LAK on r²SCAN geometries predicts that an O atom (bonded to 2 In and 1 Ga; 1.74 Å from the defect) at interstitial H (charge +1; as a hydroxyl; nearest metals In at 2.5 Å, Ga at 2.6 Å, Ga at 2.7 Å, Zn at 2.7 Å and In at 3.0 Å) in InGaZnO4 with an amorphous structure (remark: such values missed their lab check; a learned potential made the glass) has an oxygen-17 quadrupolar coupling C_Q of 3.13 MHz.